Simulation summary

- NH3 adsorbed on Ru(0001) precovered with 1.9 chd per nm², 1.59 nm² cell, chd: 1,3-cyclohexadiene: optB88-vdW//rev-vdW-DF2 (remark: the same calculation in rev-vdW-DF2 missed its lab check on clean surfaces; the clean surface's cell may differ in width) change in adsorption energy from the clean surface (positive if weaker) 0.23 eV
- adsorbed MoO2I on Mo(110) with preadsorbed C at 8.9 atoms/nm², surface cell area 1.12 nm²: rev-vdW-DF2 (remark: this method missed its lab check on clean surfaces; the surface itself rearranges; the layer rearranges into a higher form than its reference, and a lower one may exist; a bond is so stretched that an adsorbate may be little more than its pieces; an adsorbed state may be short-lived; the layer has a lower arrangement that the search missed; may include a further rebuilding of the surface) change in adsorption energy from the clean surface (positive if weaker) -0.02 eV
- H2 on Cp-precovered Rh(211) (2.2 Cp/nm²), surface cell area 1.78 nm²: optB88-vdW//rev-vdW-DF2 (remark: the same calculation in rev-vdW-DF2 missed its lab check on clean surfaces; the layer rearranges into a higher form than its reference, and a lower one may exist; it may split as it lands; the clean surface's cell may differ in width) change in adsorption energy from the clean surface (positive if weaker) 0.36 eV